Calculated properties

DFT-HSE06 predicts that the point defect Cr_{Ga} in monoclinic indium gallium zinc oxide (P2/m, no. 10) (with its cations ordered, net spin 1 μB at charge +2 and 2 μB at charge +1) has a mass-weighted displacement ΔQ between the charge states (+2/+1) of 2.33 amu^½ Å and a largest displacement of an atom between the charge states (+2/+1) of 0.16 Å.
DD-r2SCAN predicts that the point defect C_{i} in beta-trisilicon tetranitride (net spin 2 μB at charge 0 and 1 μB at charge -1) has a mass-weighted displacement ΔQ between the charge states (0/-1) of 2.89 amu^½ Å and a largest displacement of an atom between the charge states (0/-1) of 0.37 Å.
DD-r2SCAN gives the point defect Ir_{i} in monoclinic hafnium dioxide (P21/c, no. 14) (net spin 1 μB at charge +4 and 0 μB at charge +3) (remark: an unsure charge correction) a mass-weighted displacement ΔQ between the charge states (+4/+3) of 1.85 amu^½ Å and a largest displacement of an atom between the charge states (+4/+3) of 0.07 Å.
DFT-r2SCAN gives the (H_{i} + Pd_{Si}) complex in diamond cubic elemental silicon (Fd-3m, no. 227) (net spin 1 μB at charge 0 and 0 μB at charge -1) (remark: the spin is unsure) a mass-weighted displacement ΔQ between the charge states (0/-1) of 2.64 amu^½ Å and a largest displacement of an atom between the charge states (0/-1) of 0.76 Å.
DFT-r2SCAN predicts that the point defect Va_{Ga} in wurtzite gallium(III) nitride (net spin 2 μB at charge -1 and 1 μB at charge -2) has a mass-weighted displacement ΔQ between the charge states (-1/-2) of 1.32 amu^½ Å and a largest displacement of an atom between the charge states (-1/-2) of 0.08 Å.
DFT-HSE06 gives the point defect Va_{Si} in 3C-carborundum (F-43m, no. 216) (net spin 2 μB at charge 0 and 3 μB at charge -1, in a metastable form at charge 0) (remark: may be a broken-symmetry spin state) a mass-weighted displacement ΔQ between the charge states (0/-1) of 0.67 amu^½ Å and a largest displacement of an atom between the charge states (0/-1) of 0.06 Å.
DFT-r2SCAN gives the (Va_{O} + B_{Si}) complex in alpha-quartz silicon dioxide (P3221, no. 154) (net spin 0 μB at charge +1 and 1 μB at charge 0, in a metastable form at charge +1) a mass-weighted displacement ΔQ between the charge states (+1/0) of 3.55 amu^½ Å and a largest displacement of an atom between the charge states (+1/0) of 0.60 Å.